Q: What does harmonic transition-state theory on optB88-vdW//rev-vdW-DF2 give for the process Hf(NH3)Br(a) → Hf(HBr)(NH2)(a) at the Hf/N-terminated HfN(100) surface (remark: the same calculation in rev-vdW-DF2 missed its lab check on barriers; the path's real top is probably higher; only an estimate, as no saddle converged; a reactant or product has no intact minimum)?
A: The 200 °C forward rate constant, log10(k/s⁻¹) is -3.8, the 300 °C forward rate constant, log10(k/s⁻¹) is -0.9 and the 400 °C forward rate constant, log10(k/s⁻¹) is 1.1.

Task: estimate the r²SCAN+rVV10 result for a single Mo adatom on 1.5%-biaxially-tensile-strained monolayer WSe2 (remark: this method missed its lab check on barriers).
Answer: adatom migration barrier for hopping in the most favourable direction 0.079 eV

Q: What does hybrid DFT (HSE06) give for an O vacancy holding one H (charge 0; as H on metal; the missing O was bonded to 3 Ga; nearest metals Ga at 1.7 Å, Ga at 1.9 Å, Ga at 2.3 Å, Zn at 3.4 Å and Zn at 3.7 Å) in amorphous Ga-Zn oxide (Ga:Zn = 1:2) (remark: not checked against measurements; a learned potential made the glass; it may ionize in a larger cell)?
A: The E(q) − [E(q+1) + E(q−1)]/2 (positive means charge state q is never stable) is 0.67 eV.

Q: What does HSE06 on r²SCAN geometries give for a metal with a share of the trapped electrons at an O vacancy holding one H (charge -1; with two electrons trapped on metals) in amorphous InGaZnO4 of low density (5.53 g/cm³) (remark: such values missed their lab check; a learned potential made the glass; some sites may ionize in a larger cell; some sites aren't minima in HSE06; some sites include a lasting rearrangement of the glass; most sites are probably less stable than at charge +1)?
A: The absolute ⁶⁷Zn C_Q (mean of 12 sites where that metal is Zn) is 33.3 MHz, the ⁶⁷Zn C_Q magnitude (min of 12 Zn sites) is 18.3 MHz, the upper end of the range of ⁶⁷Zn C_Q magnitudes across 12 sites occupied by zinc is 51.2 MHz and the standard deviation (1σ) of the magnitude of the ⁶⁷Zn quadrupolar coupling constant C_Q over 12 Zn sites is 10.3 MHz.

Q: What does r²SCAN on HSE06 geometries give for Nb on Hf's site next to Zr on Hf's site in monoclinic HfO2 (P21/c) (charge -1, spin 1, about C1 symmetry, nucleus: Hf with 7 O at 2.06 to 2.25 Å, 3.39 Å from the atom with the most spin)?
A: The atomic spin population (Voronoi partitioning) is 0.009 electrons.

Q: What does DD-PBE0 on HSE06 geometries give for the Zn_Ga–Vac_As center in cubic GaAs (charge -1, spin 1/2, about Cs symmetry, nucleus: As with 4 Ga at 2.44 to 2.49 Å, 2.49 Å from the atom with the most spin, mean of 2 alike) (remark: this charge is never the stable one; the isotropic part lacks core polarization)?
A: The Fermi contact hyperfine constant of ⁷⁵As is 119 MHz and the axial component T of the As-75 hyperfine tensor (A∥ = a_iso + 2T) is 16.6 MHz.

Q: What does r²SCAN+rVV10 give for the band of the antisymmetric Si-C stretch of CH3 bonded to Si (mixed with the motion of the slab's own bonds; rock of CH3 bonded to Si; 2 modes per cell) at the reacting site before the step O-SiMe3* + MoO2Cl2 → O-MoO2Cl* + SiMe3Cl (earlier: SiMe3(NMe2) binds at O-H and loses NMe2 as HNMe2) on SiO2(101) (α-cristobalite, 4.9 single silanols/nm²) (cell area 1.6 nm²)?
A: The average bond length for the stretching mode is 1.859 Å and the Cartesian interatomic force constant along the bond is 15.3 eV/Å².

Q: What does r²SCAN on HSE06 geometries give for Mn_Si in 3C-SiC (3C polytype, charge +1, spin 1, about Td symmetry, nucleus: Si with 4 C at 1.88 to 1.89 Å, 5.35 Å from the atom with the most spin, mean of 12 alike) (remark: may be spin-contaminated)?
A: The atomic spin population (Voronoi partitioning) is 0.000 electrons.

Q: What does harmonic transition-state theory on rev-vdW-DF2 give for the reaction CH3C(O)CHC(CH2)O* → CH3C(O)CHCCH2* + O* on Si-terminated PtSi(011) (axes b < a < c) precovered with 15.8 Si per nm² (1.58 nm² cell) (remark: this method missed its lab check on clean surfaces' barriers; the surface itself rearranges; the layer rearranges into a higher form than its reference, and a lower one may exist; the search may have missed a lower arrangement of the layer; the barrier may be too low, as DFT didn't follow the whole path)?
A: The 200 °C forward rate constant, log10(k/s⁻¹) is 7.0, the 300 °C forward rate constant, log10(k/s⁻¹) is 8.2, the 400 °C forward rate constant, log10(k/s⁻¹) is 9.0 and the log10 of the reverse rate constant in s⁻¹ at 300 °C, per site at unit coverages is 1.4.

Task: estimate the rev-vdW-DF2//r²SCAN+rVV10 result for the etch step (*Ge)GeBr3 + H2O(g) → *GeH + GeBr3(OH)(g) (H2O breaking the last Ge-Ge back bond) on Ge(111), with one H on each top Ge atom (1.25 nm² cell) (remark: r2SCAN+rVV10 missed its lab check on barriers; a barrierless path may exist; a lower path may exist).
Answer: forward barrier from the adsorbed state 2.07 eV, ΔETS vs. isolated reactants 1.82 eV, transition-state energy relative to the adsorbed products 1.28 eV and overall activation barrier including desorption (largest uphill energy difference from any state to a later one) 2.07 eV

Q: What does DFT (r2SCAN) give for an O atom (bonded to 2 Ga and 1 Zn; 2.77 Å from the defect) (the lower in coupling of 2 such) at an O vacancy holding two H (charge 0; as two H on metals; the missing O was bonded to 1 Ga and 3 Zn; nearest metals Zn at 1.6 Å, Ga at 2.0 Å, Zn at 2.2 Å, Zn at 2.3 Å and Ga at 3.3 Å) in amorphous oxide of Ga and Zn in the atomic ratio 1:5 (remark: such values missed their lab check; a learned potential made the glass)?
A: The ¹⁷O C_Q is 4.98 MHz and the quadrupole asymmetry parameter η is 0.47.

Task: estimate the PBE0-D3(BJ)/SMD//B3LYP-D4 result for aqueous Nb–N bond cleavage by HF and H3O⁺ in the NbO(OH)2-NHNbO(OH)2 cluster model of an oxidized niobium nitride surface (with 3 extra waters treated explicitly, 1 mol L⁻¹ preassembled etchant, metal first coordinates the incoming group) (remark: this method missed its lab check; the metal has fewer neighbors than in many solids, so may react far more easily than its film; the metal may hold too few waters; ωB97M-V's barriers on metals are below measured ones; forms with a further bridge, which can be much lower, were left out).
Answer: largest free energy barrier at 25 °C measured from the reactants or any preceding minimum 29.0 kJ mol⁻¹ and log10 of the per-bond transition state theory rate in s⁻¹ at 25 °C with 1 M preformed etchant complex 7.7